reaction Si(CH3)(N(C(CH3)(NCH3))(CH3))* → SiN(C(CH3)(NCH3))(CH3)* + CH3* on Ir(111)
functional: rev-vdW-DF2
Si-C bond length in the transition state (breaking bond): 2.09 angstrom
imaginary frequency of the transition state (magnitude, rigid slab): 124 cm^-1
net QTAIM charge on the adsorbate in the transition state: 0.94 e
ZPE correction to the forward barrier: -0.05 eV

reaction cyclo[CH(SiCl2)CHCHCHCH]* → (Cp)* + SiCl2* on Si-terminated ZrSi2(021) (axes c < a < b)
functional: rev-vdW-DF2
Si-C bond length in the transition state (breaking bond): 2.33 angstrom
imaginary frequency of the transition state (magnitude, rigid slab): 71 cm^-1
net QTAIM charge on the adsorbate in the transition state: -0.81 e
ZPE correction to the forward barrier: -0.01 eV

elementary step cyclo[CH(SiCl)CHCHCHCH]_ads → Cp_ads + SiCl_ads at the cobalt/silicon-terminated CoSi(100) surface
functional: rev-vdW-DF2
Si-C bond length in the transition state (breaking bond): 2.49 angstrom
imaginary frequency of the transition state (magnitude, rigid slab): 185 cm^-1
net QTAIM charge on the adsorbate in the transition state: -0.36 e
ZPE correction to the forward barrier: -0.04 eV

splitting of adsorbed cyclo[CH(SiH3)CHCHCHCH] into adsorbed Cp and adsorbed SiH3 on the Si-terminated (10-12) facet of TaSi2
functional: rev-vdW-DF2
Si-C bond length in the transition state (breaking bond): 2.54 angstrom
imaginary frequency of the transition state (magnitude, rigid slab): 135 cm^-1
net QTAIM charge on the adsorbate in the transition state: -0.81 e
ZPE correction to the forward barrier: -0.06 eV

elementary step cyclo[CH(SiI2)CHCHCHCH]_ads → Cp_ads + SiI2_ads at the nickel/silicon-terminated NiSi(111) surface
functional: rev-vdW-DF2
Si-C bond length in the transition state (breaking bond): 2.38 angstrom
imaginary frequency of the transition state (magnitude, rigid slab): 114 cm^-1
net QTAIM charge on the adsorbate in the transition state: -1.51 e
ZPE correction to the forward barrier: -0.03 eV

Si(CH3)3* fragmentation step giving Si(CH3)2* + CH3* on an Ru(0001) slab
functional: rev-vdW-DF2
Si-C bond length in the transition state (breaking bond): 2.21 angstrom
imaginary frequency of the transition state (magnitude, rigid slab): 136 cm^-1
net QTAIM charge on the adsorbate in the transition state: 0.18 e
ZPE correction to the forward barrier: -0.02 eV

Si(CH3)2(OC(CH3)(CHC(CH3)(O)))* dissociation to CH3* + Si(CH3)(OC(CH3)(CHC(CH3)(O)))* on the (111) facet of nickel
functional: rev-vdW-DF2
Si-C bond length in the transition state (breaking bond): 2.26 angstrom
imaginary frequency of the transition state (magnitude, rigid slab): 160 cm^-1
net QTAIM charge on the adsorbate in the transition state: -0.32 e
ZPE correction to the forward barrier: -0.04 eV

SiCl(CH3)2* fragmentation step giving SiClCH3* + CH3* on an Co(0001) slab
functional: rev-vdW-DF2
Si-C bond length in the transition state (breaking bond): 2.24 angstrom
imaginary frequency of the transition state (magnitude, rigid slab): 190 cm^-1
net QTAIM charge on the adsorbate in the transition state: -0.05 e
ZPE correction to the forward barrier: -0.05 eV